Simulation summary

Crystal; Symmetry; Functional; Result
MnAl2Te4; Pnma; r2SCAN+rVV10; "average atomic basin volume of manganese from Bader analysis 14.1 Å^3; average atomic basin volume of aluminum from Bader analysis 8.8 Å^3; average atomic basin volume of tellurium from Bader analysis 43.0 Å^3"
Sc3Zn; Immm; r²SCAN; "average atomic basin volume of scandium from Bader analysis 16.2 Å^3; average atomic basin volume of zinc from Bader analysis 31.4 Å^3"
Ho2Be2GeO7; P-421m; r²SCAN; "average atomic basin volume of holmium from Bader analysis 12.9 Å^3; average atomic basin volume of beryllium from Bader analysis 1.3 Å^3; average atomic basin volume of germanium from Bader analysis 7.0 Å^3; average atomic basin volume of oxygen from Bader analysis 13.3 Å^3"
Ba2Au4In2Ga; I4/mmm; r²SCAN; "average atomic basin volume of barium from Bader analysis 25.9 Å^3; average atomic basin volume of gold from Bader analysis 29.3 Å^3; average atomic basin volume of indium from Bader analysis 24.5 Å^3; average atomic basin volume of gallium from Bader analysis 16.5 Å^3"
Ag2VO3F; P21/c; r²SCAN; "average atomic basin volume of silver from Bader analysis 17.5 Å^3; average atomic basin volume of vanadium from Bader analysis 6.9 Å^3; average atomic basin volume of oxygen from Bader analysis 12.5 Å^3; average atomic basin volume of fluorine from Bader analysis 11.5 Å^3"
K3CePa3Se8; R-3m; r2SCAN+rVV10; "average atomic basin volume of potassium from Bader analysis 21.8 Å^3; average atomic basin volume of cerium from Bader analysis 21.2 Å^3; average atomic basin volume of protactinium from Bader analysis 22.4 Å^3; average atomic basin volume of selenium from Bader analysis 38.9 Å^3"
Ca2GaSbSe5; Cmc21; r2SCAN+rVV10; "average atomic basin volume of calcium from Bader analysis 14.5 Å^3; average atomic basin volume of gallium from Bader analysis 13.8 Å^3; average atomic basin volume of antimony from Bader analysis 21.6 Å^3; average atomic basin volume of selenium from Bader analysis 31.9 Å^3"
SrAu10Sn; Pmmm; r²SCAN; "average atomic basin volume of strontium from Bader analysis 18.9 Å^3; average atomic basin volume of gold from Bader analysis 20.8 Å^3; average atomic basin volume of tin from Bader analysis 25.0 Å^3"
phenacite-type lithium tungsten oxide; -; r²SCAN; "average atomic basin volume of lithium from Bader analysis 3.1 Å^3; average atomic basin volume of tungsten from Bader analysis 11.5 Å^3; average atomic basin volume of oxygen from Bader analysis 18.3 Å^3"
ZnBeSe2; Pmn21; r²SCAN; "average atomic basin volume of zinc from Bader analysis 13.9 Å^3; average atomic basin volume of beryllium from Bader analysis 2.5 Å^3; average atomic basin volume of selenium from Bader analysis 31.5 Å^3"
Pb2VO2F5; P-1; r²SCAN; "average atomic basin volume of lead from Bader analysis 20.5 Å^3; average atomic basin volume of vanadium from Bader analysis 6.5 Å^3; average atomic basin volume of oxygen from Bader analysis 15.2 Å^3; average atomic basin volume of fluorine from Bader analysis 13.3 Å^3"
CuGe2P3; Imm2; r²SCAN; "average atomic basin volume of copper from Bader analysis 14.2 Å^3; average atomic basin volume of germanium from Bader analysis 16.7 Å^3; average atomic basin volume of phosphorus from Bader analysis 22.4 Å^3"
Y6BiO12; R-3; r²SCAN; "average atomic basin volume of yttrium from Bader analysis 12.5 Å^3; average atomic basin volume of bismuth from Bader analysis 12.8 Å^3; average atomic basin volume of oxygen from Bader analysis 14.7 Å^3"
Na2MgHfTe4; P2/m; r2SCAN+rVV10; "average atomic basin volume of sodium from Bader analysis 10.0 Å^3; average atomic basin volume of magnesium from Bader analysis 6.7 Å^3; average atomic basin volume of hafnium from Bader analysis 15.2 Å^3; average atomic basin volume of tellurium from Bader analysis 46.3 Å^3"
TlCuAsSe3; P21/m; r2SCAN+rVV10; "average atomic basin volume of thallium from Bader analysis 28.7 Å^3; average atomic basin volume of copper from Bader analysis 12.7 Å^3; average atomic basin volume of arsenic from Bader analysis 16.7 Å^3; average atomic basin volume of selenium from Bader analysis 28.2 Å^3"
BaSr2CrF8; P-1; r2SCAN+U; "average atomic basin volume of barium from Bader analysis 23.4 Å^3; average atomic basin volume of strontium from Bader analysis 16.8 Å^3; average atomic basin volume of chromium from Bader analysis 12.8 Å^3; average atomic basin volume of fluorine from Bader analysis 15.8 Å^3"
PdAu3Al; C2/m; r²SCAN; "average atomic basin volume of palladium from Bader analysis 17.3 Å^3; average atomic basin volume of gold from Bader analysis 19.6 Å^3; average atomic basin volume of aluminum from Bader analysis 5.8 Å^3"
CaZr3Rh4; R-3m; r²SCAN; "average atomic basin volume of calcium from Bader analysis 12.1 Å^3; average atomic basin volume of zirconium from Bader analysis 13.8 Å^3; average atomic basin volume of rhodium from Bader analysis 23.2 Å^3"
CuSc6Br10; P-1; r2SCAN+rVV10; "average atomic basin volume of copper from Bader analysis 28.2 Å^3; average atomic basin volume of scandium from Bader analysis 11.6 Å^3; average atomic basin volume of bromine from Bader analysis 34.2 Å^3"
Ag4NiTeO6; P-1; r2SCAN+U; "average atomic basin volume of silver from Bader analysis 19.1 Å^3; average atomic basin volume of nickel from Bader analysis 8.9 Å^3; average atomic basin volume of tellurium from Bader analysis 8.7 Å^3; average atomic basin volume of oxygen from Bader analysis 11.9 Å^3"
Ti4CoIr3; I4/mmm; r²SCAN; "average atomic basin volume of titanium from Bader analysis 9.1 Å^3; average atomic basin volume of cobalt from Bader analysis 14.0 Å^3; average atomic basin volume of iridium from Bader analysis 22.3 Å^3"
ScTaRu; I4/mmm; r²SCAN; "average atomic basin volume of scandium from Bader analysis 18.2 Å^3; average atomic basin volume of tantalum from Bader analysis 15.3 Å^3; average atomic basin volume of ruthenium from Bader analysis 24.2 Å^3"
C16H28N2O10PtS4; P-1; r2SCAN+rVV10; "average atomic basin volume of nitrogen from Bader analysis 10.3 Å^3; average atomic basin volume of hydrogen from Bader analysis 4.7 Å^3; average atomic basin volume of platinum from Bader analysis 22.9 Å^3; average atomic basin volume of carbon from Bader analysis 7.3 Å^3; average atomic basin volume of oxygen from Bader analysis 17.5 Å^3; average atomic basin volume of sulfur from Bader analysis 26.6 Å^3"
BaCrSn2F8; P-1; r2SCAN+U+rVV10; "average atomic basin volume of barium from Bader analysis 22.0 Å^3; average atomic basin volume of chromium from Bader analysis 12.8 Å^3; average atomic basin volume of tin from Bader analysis 20.6 Å^3; average atomic basin volume of fluorine from Bader analysis 13.4 Å^3"